We ran r2SCAN on La4Ni3O9 (lanthanum nickel oxide) (space group No. 71) and found that its crystal density is 7.09 g cm⁻³, its ΔE vs. competing phases is 53 meV atom⁻¹ and its cohesive energy (E_coh) is 6.14 eV atom⁻¹.

We ran r2SCAN on trilithium tantalate (space group No. 13) and found that its crystal density is 5.93 g cm⁻³, its ΔE vs. competing phases is -23 meV atom⁻¹ and its cohesive energy (E_coh) is 5.71 eV atom⁻¹.

When RbSnF3 (rubidium tin fluoride) (space group No. 160) is calculated with rev-vdW-DF2, the crystal density is 4.13 g cm⁻³ and the ΔE vs. competing phases is 65 meV atom⁻¹.

When LaMn4Sn2 (space group P42/mnm) is calculated with r2SCAN, the crystal density is 6.67 g cm⁻³, the ΔE vs. competing phases is 16 meV atom⁻¹, the cohesive energy (E_coh) is 3.65 eV atom⁻¹ and the density of states at the Fermi level is 0.38 per eV per atom.

We ran r2SCAN on KNaFeO(PO4) (space group No. 40) and found that its crystal density is 2.69 g cm⁻³, its ΔE vs. competing phases is 18 meV atom⁻¹ and its cohesive energy (E_coh) is 4.90 eV atom⁻¹.

When KLi6IrO6 (potassium lithium iridium oxide) (space group No. 166) is calculated with r2SCAN, the crystal density is 4.48 g cm⁻³, the ΔE vs. competing phases is -10 meV atom⁻¹ and the cohesive energy (E_coh) is 4.22 eV atom⁻¹.

When Mn2Be4C3 (manganese beryllium carbide) (space group No. 164) is calculated with r2SCAN+rVV10, the crystal density is 4.04 g cm⁻³, the ΔE vs. competing phases is 103 meV atom⁻¹, the cohesive energy (E_coh) is 5.20 eV atom⁻¹ and the density of states at the Fermi level is 0.18 per eV per atom.

We ran r2SCAN on Nb5GaSb2 (niobium gallium antimonide) (space group No. 140) and found that its crystal density is 8.84 g cm⁻³, its ΔE vs. competing phases is 9 meV atom⁻¹, its cohesive energy (E_coh) is 5.40 eV atom⁻¹ and its density of states at the Fermi level is 0.45 per eV per atom.

We ran PBE on LuMoCS (space group Pmmn) and found that its crystal density is 8.79 g cm⁻³, its ΔE vs. competing phases is 167 meV atom⁻¹, its cohesive energy (E_coh) is 6.17 eV atom⁻¹ and its density of states at the Fermi level is 0.28 per eV per atom.

We ran r2SCAN on BaMnAsH (space group P4/nmm) and found that its crystal density is 5.12 g cm⁻³, its ΔE vs. competing phases is -37 meV atom⁻¹ and its cohesive energy (E_coh) is 3.51 eV atom⁻¹.

When Sr2VTcO6 (strontium vanadium technetium oxide) (space group No. 87) is calculated with r2SCAN+U, the crystal density is 5.85 g cm⁻³ and the ΔE vs. competing phases is 15 meV atom⁻¹.

When Mg2MnH7 (magnesium manganese hydride) (space group No. 63) is calculated with r2SCAN, the crystal density is 2.55 g cm⁻³, the ΔE vs. competing phases is -3 meV atom⁻¹ and the cohesive energy (E_coh) is 2.51 eV atom⁻¹.

We ran r2SCAN on Ra9Pr4W11O48 (radium praseodymium tungsten oxide) (space group No. 1) and found that its crystal density is 7.31 g cm⁻³ and its ΔE vs. competing phases is 13 meV atom⁻¹.

When NaNiVO5 (sodium nickel vanadium oxide) (space group No. 2) is calculated with r2SCAN, the crystal density is 3.95 g cm⁻³, the ΔE vs. competing phases is 110 meV atom⁻¹ and the cohesive energy (E_coh) is 4.87 eV atom⁻¹.

We ran PBE on La2IrSi3 (lanthanum iridium silicide) (space group No. 191) and found that its crystal density is 7.06 g cm⁻³, its ΔE vs. competing phases is -31 meV atom⁻¹, its cohesive energy (E_coh) is 5.82 eV atom⁻¹ and its density of states at the Fermi level is 0.34 per eV per atom.

When the Li-Hf-Pd-Tl compound LiHfPdTl (space group No. 216) is calculated with r2SCAN+rVV10, the crystal density is 12.10 g cm⁻³, the ΔE vs. competing phases is 78 meV atom⁻¹ and the cohesive energy (E_coh) is 4.16 eV atom⁻¹.

When Cs2PdP2 (cesium palladium phosphide) (space group No. 63) is calculated with PBE, the crystal density is 4.36 g cm⁻³ and the cohesive energy (E_coh) is 2.97 eV atom⁻¹.

We ran r2SCAN on Hg6Si2O7 (space group No. 12) and found that its crystal density is 8.90 g cm⁻³, its ΔE vs. competing phases is -37 meV atom⁻¹ and its cohesive energy (E_coh) is 3.54 eV atom⁻¹. Experiment gives Hg6Si2O7 (C2/m) a density of 9.11 g/cm³ (edgarbaileyite, calculated from cell data, X-ray cell).

We ran r2SCAN+U+rVV10 on Na2TiCl4 (sodium titanium chloride) (space group No. 55) and found that its crystal density is 2.50 g cm⁻³ and its ΔE vs. competing phases is 8 meV atom⁻¹.

When Sr18Dy7Ga5O36 (strontium dysprosium gallium oxide) (space group No. 147) is calculated with HSE06, the crystal density is 6.34 g cm⁻³.

When CsTc2P2 (space group I4/mmm) is calculated with PBE, the crystal density is 5.64 g cm⁻³, the ΔE vs. competing phases is 61 meV atom⁻¹, the cohesive energy (E_coh) is 4.71 eV atom⁻¹ and the density of states at the Fermi level is 0.90 per eV per atom.

We ran r2SCAN on pyrite-type iridium disulphide and found that its crystal density is 9.10 g cm⁻³, its ΔE vs. competing phases is 117 meV atom⁻¹, its cohesive energy (E_coh) is 4.75 eV atom⁻¹ and its density of states at the Fermi level is 0.45 per eV per atom. Experimentally, IrS2 (Pnma) has a cohesive energy of 4.77 eV per atom. Experimentally, IrS2 (orthorhombic, Pnma) has a density of 8.43 g/cm³.

We ran r2SCAN on the Ca-In compound Ca3In (space group No. 225) and found that its crystal density is 3.01 g cm⁻³, its ΔE vs. competing phases is 112 meV atom⁻¹, its cohesive energy (E_coh) is 2.44 eV atom⁻¹ and its density of states at the Fermi level is 0.78 per eV per atom.

We ran r2SCAN on Co3MnS8 (cobalt manganese sulfide) (space group No. 148) and found that its crystal density is 4.45 g cm⁻³, its ΔE vs. competing phases is 54 meV atom⁻¹, its cohesive energy (E_coh) is 3.91 eV atom⁻¹ and its density of states at the Fermi level is 0.31 per eV per atom.